| compound | system | theory | remark | result |
|---|---|---|---|---|
| amorphous indium gallium oxide with an atomic In:Ga ratio of 3:1 | O atom (bonded to 4 In at 2.11 to 2.25 Å), defect-free, quenched sample 7 | HSE06 on r2SCAN geometries | such values missed their lab check; a learned potential made the glass | ¹⁷O quadrupole coupling constant (C_Q) 3.68 MHz |
| cadmium-doped wurtzite ZnO (8.33% of cation sites) | (0001) film at -1% biaxial strain, one quasi-random Zn44Cd4O48 cell, single domain | r2SCAN | not checked against measurements | piezoelectric tensor element e33 1.18 C m⁻²; piezoelectric tensor element e31 -0.72 C m⁻²; piezoelectric tensor element e15 -0.55 C m⁻²; effective piezoelectric stress coefficient e31,f of a clamped film -1.32 C m⁻² |
| pristine (10-10)-oriented slab of wurtzite-phase ZnO | Si atom (in H2ISi; bonded to 2 H and I, and to O of the surface) of reacted SiH2I2 (split into H2ISi (on O and Zn) and I (on Zn)), coverage 0.75 per nm² | r2SCAN ΔSCF on r2SCAN+rVV10 geometries | its lab check passed, but had no case like this; other products may be lower | Si 2p3/2 binding energy (referenced to the vacuum level of the adsorbate-free surface, calibrated to one measured line) 107.03 eV |
| MgZnO2:W (Pmc2₁, No. 26) with W substituting for 3.12% of the Mg (6.6×10²⁰ cm⁻³) | ordered alloy, periodic array of neutral dopants, at the undoped r2SCAN lattice, site symmetry m, no spin-orbit coupling | r2SCAN | not checked against measurements; another form is close in energy, and other methods may prefer it | Fermi energy measured from the bottom of the conduction band in the dopant-free host with as many added electrons and a uniform neutralizing background 0.754 eV |